First-principles data

Calculations on the H-transfer step from adsorbed CH₂CHCHCCH₂ to the Mo(111) surface, CH₂CHCHCCH₂* → CH₂CCHCCH₂* + H* with r²SCAN+rVV10//rev-vdW-DF2 (remark: the same calculation in rev-vdW-DF2 missed its lab check) yield an activation barrier from the adsorbed reactant of 0.49 eV and an energy of the transition state relative to the gas-phase reactant of -3.60 eV.

With rev-vdW-DF2, we obtain for the H-transfer step from adsorbed CNH to the Ru(101̄5) surface, CNH* → CN* + H* (remark: this method missed its lab check) an activation barrier from the adsorbed reactant of 1.12 eV.